Computed values

Q: What does transition-state theory on HSE06-D3(BJ)//r2SCAN+rVV10 give for bis(ethylbenzene)molybdenum adsorbed on dried amorphous SiO2, with strained, exposed Si and 1.4 free OH per nm² (1.45 nm² cell) (remark: not checked against measurements; one patch of a glass that a learned potential made; the slab has a lower form)?
A: The Arrhenius parameter E$_a$ of molecular desorption at 250 °C is 0.96 eV, the log10 of the rate coefficient for molecular desorption in s⁻¹ at 150 °C is 7.5, the log10 of the rate coefficient for molecular desorption in s⁻¹ at 250 °C is 9.7, the log10 of the rate coefficient for molecular desorption in s⁻¹ at 350 °C is 11.2 and the log10 of the rate coefficient for molecular desorption in s⁻¹ at 450 °C is 12.3.

Task: estimate the transition-state theory on rev-vdW-DF2//r2SCAN+rVV10 result for H2 adsorbed on amorphous HfO$_2$ with 6.7 OH per nm², carrying the product of O-H* + MoO$_2$Br$_2$ → O-MoO$_2$Br* + HBr (simulation cell cross-section 1.19 nm²) (remark: not checked against measurements; one patch of a glass that a learned potential made).
Answer: Arrhenius parameter E$_a$ of molecular desorption at 250 °C 0.02 eV, log10 of the rate coefficient for molecular desorption in s⁻¹ at 150 °C 12.8, log10 of the rate coefficient for molecular desorption in s⁻¹ at 250 °C 12.9, log10 of the rate coefficient for molecular desorption in s⁻¹ at 350 °C 12.9 and log10 of the rate coefficient for molecular desorption in s⁻¹ at 450 °C 12.9